Si, F$_{\mathrm{i}}$–As$_{\mathrm{Si}}$, charge +1, spin 1/2, about Cs symmetry, nucleus: F with 2 Si at 1.73 to 1.84 Å, part of the defect, 1.84 Å from the atom with the most spin; HSE (remark: this charge is never the stable one; probably depends on the cell's size; rough, as it's sensitive to the k-mesh; in a test radical the isotropic part was over 25% off the all-electron value); isotropic part of the fluorine-19 hyperfine coupling: 245 MHz; ¹⁹F axial hyperfine parameter (A∥ − a$_{iso}$)/2: 6.64 MHz